DFT results

## Σ = 3 asymmetrical [11̄0] tilt boundary (774)/(558) in b.c.c. tantalum
RPBE results
remark: the same calculation in r2SCAN missed its lab check; may depend on the cell's size
grain boundary energy: 1.221 J/m²

## Σ17 (334)[1-10] symmetric tilt grain boundary in rock-salt TiN
r2SCAN results
remark: not checked against measurements
grain boundary energy: 2.291 J/m²
excess volume per area: 0.32 Å

## the Σ21 (541)[-111] symmetric tilt grain boundary in fcc Ir
PBEsol results
remark: the same calculation in r2SCAN missed its lab check
grain boundary energy: 2.030 J/m²

## Σ17 (223)[1-10] symmetric tilt grain boundary in fluorite CoSi2
PBEsol results
remark: not checked against measurements; may include another fault beside the boundary; a lower structure may exist; may depend on the cell's size; the boundary is a wide layer
grain boundary energy: 1.183 J/m²

## the Σ9 (111)/(-1-15)[1-10] asymmetric tilt grain boundary in fcc Rh
RPBE results
remark: the same calculation in r2SCAN missed its lab check
grain boundary energy: 1.116 J/m²

## the (10-13)[1-210] symmetric tilt grain boundary in hcp Os
RPBE results
remark: the same calculation in r2SCAN missed its lab check
grain boundary energy: 0.852 J/m²

## (221) twin boundary in m-HfO₂
HSE06 results
remark: not checked against measurements
grain boundary energy: 1.698 J/m²

## (001) twin boundary in m-ZrO₂
r2SCAN results
remark: not checked against measurements; may depend on the cell's size
grain boundary energy: 0.434 J/m²
excess volume per area: 0.12 Å

## Σ3 (110) twist grain boundary in CsCl-type RuAl
r2SCAN results
remark: not checked against measurements
grain boundary energy: 0.697 J/m²
excess volume per area: 0.14 Å

## the (11-27)[1-100] symmetric tilt grain boundary in hcp Re
PBEsol results
remark: the same calculation in r2SCAN missed its lab check; may depend on the cell's size
grain boundary energy: 1.821 J/m²

## Σ5 (110)/(7-10)[001] asymmetric tilt grain boundary in diamond-cubic Si
HSE06 results
remark: not checked against measurements
grain boundary energy: 0.429 J/m²

## Σ25 (534)[11-2] symmetric tilt grain boundary in CsCl-type RhAl
PBEsol results
remark: not checked against measurements
grain boundary energy: 1.585 J/m²

## Sigma-3 (552)/(112)[11̄0] asymmetric tilt grain boundary in face-centered cubic Cu
PBEsol results
remark: the same calculation in r2SCAN missed its lab check
grain boundary energy: 0.326 J/m²

## Σ33 [11̄0](118) symmetric tilt CSL boundary in BCC W
RPBE results
remark: the same calculation in r2SCAN missed its lab check
grain boundary energy: 2.296 J/m²

## asymmetric (7̄ 1̄ 2)/(5̄ 3 2) interface between MnP-type RhSi grains misoriented by 61°
RPBE results
remark: not checked against measurements; a lower structure may exist
grain boundary energy: 1.08 J/m²

## Σ21 (4-21)[11-2] symmetric tilt grain boundary in bcc Nb
r2SCAN results
remark: this method missed its lab check
grain boundary energy: 1.206 J/m²
excess volume per area: 0.17 Å

## Σ53 (6-41)[11-2] symmetric tilt grain boundary in CsCl-type IrAl
PBEsol results
remark: not checked against measurements
grain boundary energy: 1.579 J/m²

## Σ11 [11̄0](113) symmetrical tilt grain boundary in fcc aluminum
PBEsol results
remark: the same calculation in r2SCAN missed its lab check; sensitive to the k-points
grain boundary energy: 0.192 J/m²

## asymmetric 61.9° grain boundary (1 -5 5)/(-7 -1 1) (Σ17) in fcc Ag
PBEsol results
remark: not checked against measurements
grain boundary energy: 0.45 J/m²

## (102) boundary between rutile SnO₂ grains tilted symmetrically about [010]
PBEsol results
remark: not checked against measurements
grain boundary energy: 1.326 J/m²

## Σ3 (111)[1-10] symmetric tilt grain boundary in diamond-cubic C
RPA results
remark: not checked against measurements; a coarse k-mesh
grain boundary energy: 0.138 J/m²

## asymmetric 54.0° grain boundary (-2 -11 8)/(-4 -1 2) (Σ63) in bcc Mo
PBEsol results
remark: not checked against measurements
grain boundary energy: 1.95 J/m²

## Σ19 (32-50) twin boundary in WC-type WC
PBEsol results
remark: not checked against measurements
grain boundary energy: 3.670 J/m²

## the asymmetric 40.5° grain boundary (5 -14 3)/(-5 -13 6) (Σ23) in CsCl-type NiAl
PBEsol results
remark: not checked against measurements
grain boundary energy: 1.3 J/m²

## θ-CuAl₂ (7̄ 3̄ 2)/(3̄ 1̄ 6) 56° asymmetric GB
r2SCAN results
remark: not checked against measurements
grain boundary energy: 0.41 J/m²

## (325̄4) twin grain boundary in WC-structure MoP
PBEsol results
remark: not checked against measurements
grain boundary energy: 1.824 J/m²

## Σ83 (735)[11-2] symmetric tilt grain boundary in rock-salt MgO
HSE06 results
remark: not checked against measurements
grain boundary energy: 2.537 J/m²

## Σ13 (320)[001] symmetric tilt grain boundary in rock-salt TaC
r2SCAN results
remark: not checked against measurements
grain boundary energy: 2.138 J/m²
excess volume per area: 0.52 Å

## Fe (bcc) Sigma 13 (320)[001] STGB
r2SCAN results
remark: this method missed its lab check; r2SCAN probably overstates its magnetism; may depend on the cell's size
grain boundary energy: 1.226 J/m²
excess volume per area: 0.30 Å

## the (41-52) twin boundary in WC-type TaN
r2SCAN results
remark: not checked against measurements; a lower structure may exist
grain boundary energy: 3.314 J/m²
excess volume per area: 0.60 Å

## Σ9 (111)/(-1-15)[1-10] asymmetric tilt grain boundary in rock-salt ZrN
RPBE results
remark: not checked against measurements
grain boundary energy: 1.918 J/m²

## asymmetric 73° grain boundary (4 -1 -3)/(-2 1 15) in D023 Al3Zr
r2SCAN results
remark: not checked against measurements
grain boundary energy: 1.25 J/m²